First-principles data

We ran r2SCAN on Sm2CoScO6 (space group P21/c) and found that its formation energy is -3.19 eV/atom.
We ran r2SCAN+rVV10 on the random-alloy phase of AgAl(Te1−xSx)2 (x = 0.104) (space group I-42d) and found that its formation energy is -0.44 eV/atom.
When the random-alloy phase of AlxRu1−xP (x = 0.633) (space group F-43m) is calculated with r2SCAN, the formation energy is -0.43 eV/atom.
When Ta2NiS6 (space group C2/m) is calculated with r2SCAN+rVV10, the formation energy is -0.98 eV/atom.
We ran r2SCAN on Ca2SnO4 (space group Pbam) and found that its formation energy is -2.73 eV/atom.
We ran r2SCAN on L12 Pt3Pb (space group Pm-3m) and found that its formation energy is -0.12 eV/atom.
When zircon-type yttrium(III) phosphate is calculated with r2SCAN, the formation energy is -3.30 eV/atom.
We ran r2SCAN+U on La11V4O26 (space group P-1) and found that its formation energy is -3.46 eV/atom.
We ran r2SCAN on Pt5Se4 (space group P21/c) and found that its formation energy is -0.38 eV/atom. Measurements on it find a formation enthalpy of -265.4 kJ/mol (298 K).
When a random alloy of Cd0.5Zn0.5GeP2 (space group I-42d) is calculated with r2SCAN, the formation energy is -0.22 eV/atom.
When a random alloy of Nb0.25Ta0.75S2 (space group P63/mmc) is calculated with r2SCAN+rVV10, the formation energy is -1.22 eV/atom.
We ran r2SCAN on In2W3O12 (space group Pbcn) and found that its formation energy is -2.17 eV/atom.
When MoFeP (space group Pnma) is calculated with r2SCAN, the formation energy is -0.46 eV/atom.
When Tl3IrF7 (space group Cm) is calculated with r2SCAN+rVV10, the formation energy is -1.86 eV/atom.
We ran r2SCAN on the random-alloy phase of GdxY1−xAlO3 (x = 0.25) (space group Pnma) and found that its formation energy is -3.62 eV/atom.
We ran r2SCAN+U on the random-alloy phase of NixCu1−xNb2O6 (x = 0.083) (space group Pbcn) and found that its formation energy is -2.52 eV/atom.